DFT results

1. Ta3Mn in Pm-3n, neutral Ta-on-Mn antisite, 32-atom cell, Mn-rich: r2SCAN defect formation energy 0.13 eV